bare β-Si3N4(0001), N atom (bonded to 2 C and Si, and to Si of the surface; one of 2 alike) of intact adsorbed SiMe2(NMe2)2, coverage 0.67 per nm² | r2SCAN ΔSCF on r2SCAN+rVV10 geometries (remark: its lab check passed, but had no case like this; the surface is metastable, as it has a lower form; at best metastable, as a reacted form is lower) | N 1s BE (vs. E_vac of the adsorbate-free surface, one-point calibration to experiment) 405.75 eV | N 1s BE shift from the substrate signal 3.12 eV | N 1s XPS shift due to initial-state effects, measured from the substrate's own peak 2.93 eV | N 1s XPS shift due to final-state effects, measured from the substrate's own peak 0.19 eV
hydroxyl-covered monoclinic HfO2(001) with a bridging OH density of 7.6 × 10¹⁴ cm⁻², N atom (bonded to 2 C and Hf, and to Hf of the surface; one of 2 alike) of intact adsorbed Hf(NMe2)4, coverage 0.95 per nm² | r2SCAN ΔSCF on r2SCAN+rVV10 geometries (remark: its lab check passed, but had no case like this; at best metastable, as a reacted form is lower) | N 1s BE (vs. E_vac of the adsorbate-free surface, one-point calibration to experiment) 402.65 eV
amorphous Al2O3 surface at a coverage of 7.2 OH per nm², N atom (in C16H41N4Ta; bonded to 2 C and Ta) of reacted Ta(NtBu)(NEt2)3 (turned into C16H41N4Ta (with H2 from the slab, on O)), coverage 0.45 per nm² | PBEsol ΔSCF on r2SCAN+rVV10 geometries (remark: its lab check passed, but had no case like this; one small patch, and a learned potential made the glass; the surface is metastable, as it has a lower form; other products may be lower) | N 1s BE (vs. E_vac of the adsorbate-free surface, one-point calibration to experiment) 403.71 eV
bare Pt(111), N atom (in C6H18N3Si; bonded to 2 C and Si, and to Pt of the surface; one of 2 alike) of reacted SiH(NMe2)3 (split into C6H18N3Si (on Pt) and H (on Pt)), coverage 0.94 per nm² | RPBE ΔSCF on r2SCAN+rVV10 geometries (remark: its lab check passed, but had no case like this; other products may be lower) | N 1s core-level binding energy (CLBE, Fermi-level reference, aligned to one measured peak) 399.00 eV
bare AlN(10-10), N atom (in H3N2; bonded to 2 H and N, and to Al of the surface; donating an H bond to N) of the adsorbed product of the step N2H4 → NHNH2* + H* (N2H4 dissociates at a bond to H), coverage 1.08 per nm² | r2SCAN ΔSCF on r2SCAN+rVV10 geometries (remark: its lab check passed, but had no case like this; the product may have lower forms) | N 1s BE (vs. E_vac of the adsorbate-free surface, one-point calibration to experiment) 405.73 eV | N 1s BE shift from the substrate signal 4.62 eV | N 1s XPS shift due to initial-state effects, measured from the substrate's own peak 3.40 eV | N 1s XPS shift due to final-state effects, measured from the substrate's own peak 1.22 eV
bare Cu2O(111), N atom (bonded to 2 C and Si) of intact adsorbed SiMe2(NMe2)2, coverage 0.81 per nm² | r2SCAN ΔSCF on r2SCAN+rVV10 geometries (remark: its lab check passed, but had no case like this; another termination may be more stable; the surface is metastable, as it has a lower form) | N 1s BE (vs. E_vac of the adsorbate-free surface, one-point calibration to experiment) 404.00 eV
α-cristobalite SiO2(101) surface with 2.4 OSi(CH3)3 and 2.4 OH groups per nm², N atom (in a molecule with no bond to the surface; bonded to 2 C and Hf; one of 4 alike) of intact adsorbed Hf(NEt2)4, coverage 0.61 per nm² | HSE06 ΔSCF on r2SCAN+rVV10 geometries (remark: its lab check passed, but had no case like this; one of several forms of this termination) | N 1s BE (vs. E_vac of the adsorbate-free surface, one-point calibration to experiment) 401.85 eV
clean (-111)-oriented monoclinic ZrO2 surface, N atom (bonded to N and C, and to Zr of the surface) of intact adsorbed benzotriazole, coverage 0.75 per nm² | PBEsol ΔSCF on r2SCAN+rVV10 geometries (remark: its lab check passed, but had no case like this; less sure, as electrons probably drifted into a level that the hole pulls down) | N 1s BE (vs. E_vac of the adsorbate-free surface, one-point calibration to experiment) 405.87 eV
adsorbate-free Mo(110), N atom (in C10H24N3W; bonded to C and W, and to Mo of the surface) of reacted W(NtBu)2(NMe2)2 (split into C10H24N3W (on Mo) and C2H6N (on Mo)), coverage 0.65 per nm² | PBEsol ΔSCF on r2SCAN+rVV10 geometries (remark: its lab check passed, but had no case like this; other products may be lower) | N 1s core-level binding energy (CLBE, Fermi-level reference, aligned to one measured peak) 397.53 eV
Si(100)-(2×1), with one NH2 and one H on each dimer, and every NH2 on the same side of the row, surface N atom (bonded to 2 H, and to Si of the adsorbate; donating an H bond to N; 1.3 Å above the adsorbate-free surface's top heavy atom) beside reacted Si2H6 (split into H5NSi (with NH2 from the slab, with no bond to the surface) and SiH3 (on Si)), coverage 0.85 per nm² | HSE06 ΔSCF on r2SCAN+rVV10 geometries (remark: its lab check passed, but had no case like this; other products may be lower) | N 1s BE (vs. E_vac of the adsorbate-free surface, one-point calibration to experiment) 402.41 eV
OH-terminated bixbyite In2O3(111) with a bridging OH density of 3.4 nm⁻², N atom (in C8H24N4Ta; bonded to 2 C and Ta) of the adsorbed product of the step O-H* + Ta(NMe2)5 → O-Ta(NMe2)4* + HNMe2, coverage 0.56 per nm² | r2SCAN ΔSCF on r2SCAN+rVV10 geometries (remark: its lab check passed, but had no case like this; the product may have lower forms) | N 1s BE (vs. E_vac of the adsorbate-free surface, one-point calibration to experiment) 403.05 eV
distorted cubic TaN(100) without adsorbates, surface N atom (bonded to 4 Ta, and to Al of the adsorbate; 0.2 Å above the adsorbate-free surface's top heavy atom) beside intact adsorbed AlEt3, coverage 0.65 per nm² | PBEsol ΔSCF on r2SCAN+rVV10 geometries (remark: its lab check passed, but had no case like this; the thin slab distorts; the surface is metastable, as it has a lower form; the slab is probably too thin, so it may be 0.4 eV off) | N 1s core-level binding energy (CLBE, Fermi-level reference, aligned to one measured peak) 397.96 eV | N 1s BE shift from the substrate signal -0.68 eV
adsorbate-free Pd(111), N atom (bonded to 2 C and Si, and to Pd of the surface; one of 2 alike) of intact adsorbed SiMe2(NMe2)2, coverage 0.95 per nm² | r2SCAN ΔSCF on r2SCAN+rVV10 geometries (remark: its lab check passed, but had no case like this) | N 1s core-level binding energy (CLBE, Fermi-level reference, aligned to one measured peak) 399.13 eV
adsorbate-free Cu(100), N atom (in FN; bonded to F, and to 4 Cu of the surface) of reacted NF3 (split into FN (on Cu) and 2 × F (on Cu)), coverage 0.99 per nm² | r2SCAN ΔSCF on r2SCAN+rVV10 geometries (remark: its lab check passed, but had no case like this; other products may be lower) | N 1s core-level binding energy (CLBE, Fermi-level reference, aligned to one measured peak) 398.27 eV
a-HfO2/a-In2O3 stack, added N atom (bonded to 2 In at 2.04 to 2.08 Å and 2 Hf at 2.06 to 2.18 Å; 0.1 Å into the amorphous In2O3 from the interface) at an O vacancy with 2 N in place of 2 O beside it (charge +6; 0.7 Å into the amorphous In2O3 from the interface) in a stack | PBEsol ΔSCF on HSE06 geometries (remark: atoms' shifts narrowly missed their lab check; one small model of the interface; includes a wider rearrangement of the stack; an unsure alignment; atoms move off their sites; the defect has rebonded away from its first site) | N 1s core-level binding energy referenced to the a-In2O3 VBM (calibrated against one experimental line) 394.92 eV